{"compound": "h-BN", "system": "niobium substitutional on boron (NbB)", "method": "DD-RSH-CAM", "remark": "less sure for a partly filled d or f shell", "(2+/+) defect level above the top of the valence band [eV]": 1.98, "(2+/+) defect level below the bottom of the conduction band [eV]": 4.75, "(+/0) defect level above the top of the valence band [eV]": 3.43, "(+/0) defect level below the bottom of the conduction band [eV]": 3.30, "(0/−) defect level above the top of the valence band [eV]": 5.33, "(0/−) defect level below the bottom of the conduction band [eV]": 1.40}
{"compound": "a vacancy of O in free-standing monolayer SnO", "method": "HSE06", "remark": "an unsure charge correction; such values missed their lab check", "(2+/+) defect level above the top of the valence band [eV]": 1.36, "(2+/+) defect level below the bottom of the conduction band [eV]": 2.63, "absolute (+2/+1) transition level (vacuum level = 0) [eV]": -4.74}
{"compound": "Se-for-Ge substitution in suspended single-layer GeSe with puckered (phosphorene-like) structure", "method": "r²SCAN+rVV10", "remark": "an unsure charge correction; such values missed their lab check", "(−/2−) defect level above the top of the valence band [eV]": 1.15, "(−/2−) defect level below the bottom of the conduction band [eV]": 0.46, "absolute (-1/-2) transition level (vacuum level = 0) [eV]": -3.84}
{"compound": "free-standing GaS monolayer with an Sb adatom", "method": "dielectric-dependent range-separated hybrid r²SCAN", "remark": "such values missed their lab check", "(+/0) defect level above the top of the valence band [eV]": 1.81, "(+/0) defect level below the bottom of the conduction band [eV]": 2.48, "absolute (+1/0) transition level (vacuum level = 0) [eV]": -5.52, "(0/−) defect level above the top of the valence band [eV]": 3.65, "(0/−) defect level below the bottom of the conduction band [eV]": 0.64, "absolute (0/-1) transition level (vacuum level = 0) [eV]": -3.69}
{"compound": "wurtzite AlN", "space_group": "P63mc", "system": "interstitial Pd", "method": "G0W0 from r²SCAN + r²SCAN relaxation energies", "remark": "a lower state may be missing; less sure for a partly filled d or f shell; a charge may not be stable; the host's gap may be too narrow; not converged with the cell's size; not checked against measurements", "(0/2−) defect level above the top of the valence band [eV]": 5.92}
{"compound": "free-standing 1T-ZrS2 monolayer with Re at the Zr site", "method": "dielectric-dependent range-separated hybrid r²SCAN", "remark": "the defect holds the carrier little better than the perfect sheet does; such values missed their lab check", "(2+/+) defect level above the top of the valence band [eV]": 0.40, "(2+/+) defect level below the bottom of the conduction band [eV]": 2.46, "absolute (+2/+1) transition level (vacuum level = 0) [eV]": -7.11}
{"compound": "baddeleyite-type HfO2", "system": "nickel substitutional on hafnium (NiHf)", "method": "DD-RSH-CAM", "remark": "less sure for a partly filled d or f shell; the carriers may be the host's own; a charge may not be stable; this method missed its lab check", "(2+/+) defect level above the top of the valence band [eV]": 1.04, "(2+/+) defect level below the bottom of the conduction band [eV]": 5.74}
{"compound": "HfZrO4", "space_group": "P-1", "system": "erbium substitutional on hafnium (ErHf), chemically ordered alloy", "method": "DD-RSH-CAM", "remark": "this method missed its lab check; 4f levels left out", "(+/−) defect level above the top of the valence band [eV]": 1.54, "(+/−) defect level below the bottom of the conduction band [eV]": 4.97}
{"compound": "ζ-Nb2O5", "system": "germanium substitutional on niobium (GeNb)", "method": "r²SCAN with HSE06 band edges", "remark": "the host's gap is unsure; the carriers probably lie mostly on the host's atoms; this method missed its lab check", "(+/0) defect level above the top of the valence band [eV]": 0.62, "(+/0) defect level below the bottom of the conduction band [eV]": 3.44, "(0/−) defect level above the top of the valence band [eV]": 1.15, "(0/−) defect level below the bottom of the conduction band [eV]": 2.91}
{"compound": "monoclinic As2Se3", "space_group": "P2_1/c", "system": "phosphorus substitutional on selenium (PSe), 4e Wyckoff site, 2 As neighbours, mean distance 2.41 Å", "method": "G0W0 from r²SCAN + r²SCAN+rVV10 relaxation energies", "remark": "a charge may not be stable; not converged with the cell's size; not checked against measurements", "(0/−) defect level above the top of the valence band [eV]": 0.97}
{"compound": "Zr_W–H_ad defect pair in a free-standing trigonal-prismatic (2H) WS2 monolayer", "method": "r²SCAN+rVV10", "remark": "depends on the cell's size; the same atoms are lower as another defect; such values missed their lab check", "(+/0) defect level above the top of the valence band [eV]": -0.22, "(+/0) defect level below the bottom of the conduction band [eV]": 2.19, "absolute (+1/0) transition level (vacuum level = 0) [eV]": -6.17}
{"compound": "Ge_Ga point defect in suspended monolayer GaSe", "method": "r²SCAN+rVV10+SOC", "remark": "such values missed their lab check", "(+/0) defect level above the top of the valence band [eV]": 1.53, "(+/0) defect level below the bottom of the conduction band [eV]": 1.04, "absolute (+1/0) transition level (vacuum level = 0) [eV]": -4.53, "(0/−) defect level above the top of the valence band [eV]": 1.99, "(0/−) defect level below the bottom of the conduction band [eV]": 0.58, "absolute (0/-1) transition level (vacuum level = 0) [eV]": -4.06}
{"compound": "As on Sn's site in free-standing monolayer 1T-SnS2", "method": "rev-vdW-DF2", "remark": "such values missed their lab check", "(0/−) defect level above the top of the valence band [eV]": 0.96, "(0/−) defect level below the bottom of the conduction band [eV]": 0.53, "absolute (0/-1) transition level (vacuum level = 0) [eV]": -5.99}
{"compound": "anatase TiO2", "space_group": "I41/amd", "system": "interstitial Pd", "method": "G0W0 from r²SCAN + r²SCAN relaxation energies", "remark": "a lower state may be missing; less sure for a partly filled d or f shell; an unsure finite-size correction; the host's gap is unsure; not converged with the cell's size; not checked against measurements", "(4+/2+) defect level above the top of the valence band [eV]": 1.14}
{"compound": "Pd on W's site in free-standing monolayer 2H-WSe2", "method": "dielectric-dependent range-separated hybrid r²SCAN", "remark": "a charge is only barely stable; such values missed their lab check", "(−/2−) defect level above the top of the valence band [eV]": 2.56, "(−/2−) defect level below the bottom of the conduction band [eV]": 0.02, "absolute (-1/-2) transition level (vacuum level = 0) [eV]": -3.21}
{"compound": "sapphire (Al2O3)", "system": "phosphorus substitutional on aluminum (PAl), overall spin moment 1 μB when the defect charge is +1, 0 μB when it is 0", "method": "HISS", "remark": "one charge is never the lowest (negative U); this method missed its lab check", "(+/0) defect level above the top of the valence band [eV]": 5.06, "(+/0) defect level below the bottom of the conduction band [eV]": 4.38}
{"compound": "InGaZnO4", "space_group": "P2/m", "system": "interstitial Ga, with its cations ordered, net spin 0 μB at charge +3 and 1 μB at charge +2, in a metastable form at charge +3", "method": "HISS", "remark": "the same atoms are lower as another defect; one charge is never the lowest (negative U); this method missed its lab check", "(3+/2+) defect level above the top of the valence band [eV]": 3.35, "(3+/2+) defect level below the bottom of the conduction band [eV]": 0.69}
{"compound": "Ge4Se3S", "space_group": "P-1", "system": "carbon substitutional on selenium (CSe), ordered alloy, Wyckoff position 2i, coordinated by 3 Ge at an average distance of 2.57 Å", "method": "HSE06", "remark": "may be too deep; a charge may not be stable; a less sure level", "(0/−) defect level above the top of the valence band [eV]": 0.23, "(0/−) defect level below the bottom of the conduction band [eV]": 1.24}
{"compound": "interstitial Fe inside the layer in free-standing monolayer 2H-MoTe2", "method": "dielectric-dependent range-separated hybrid r²SCAN", "remark": "such values missed their lab check", "(0/−) defect level above the top of the valence band [eV]": 1.62, "(0/−) defect level below the bottom of the conduction band [eV]": 0.29, "absolute (0/-1) transition level (vacuum level = 0) [eV]": -3.78}
{"compound": "wurtzite ZnO", "space_group": "P63mc", "system": "interstitial N, net spin 2 μB at charge +1 and 1 μB at charge 0", "method": "HISS", "remark": "this method missed its lab check", "(+/0) defect level above the top of the valence band [eV]": 2.45, "(+/0) defect level below the bottom of the conduction band [eV]": 1.01}
{"compound": "zinc-blende InP", "space_group": "F-43m", "system": "B on P's site", "method": "G0W0 from r²SCAN + r²SCAN+rVV10 relaxation energies", "remark": "not converged with the cell's size; not checked against measurements", "(−/2−) defect level above the top of the valence band [eV]": 0.63}
{"compound": "cubic CdS", "space_group": "F-43m", "system": "hydrogen substitutional on sulfur (HS)", "method": "DD-RSH-CAM + a hydrogenic model with r²SCAN's band mass", "remark": "this method missed its lab check", "(+/0) defect level above the top of the valence band [eV]": 2.65, "(+/0) defect level below the bottom of the conduction band [eV]": 0.03}
{"compound": "alpha-GaN", "system": "potassium substitutional on gallium (KGa), overall spin moment 0 μB when the defect charge is +2, 1 μB when it is +1", "method": "DD-r²SCAN", "remark": "the spin is unsure; may be a broken-symmetry spin state", "(2+/+) defect level above the top of the valence band [eV]": 0.60, "(2+/+) defect level below the bottom of the conduction band [eV]": 3.09}
{"compound": "monoclinic ZrO2", "system": "rhenium substitutional on zirconium (ReZr), net magnetization 2 μB (q = -1), 1 μB (q = -2), metastable geometry for q = -2", "method": "HISS", "remark": "one charge is never the lowest (negative U); this method missed its lab check", "(−/2−) defect level above the top of the valence band [eV]": 6.00, "(−/2−) defect level below the bottom of the conduction band [eV]": 0.14}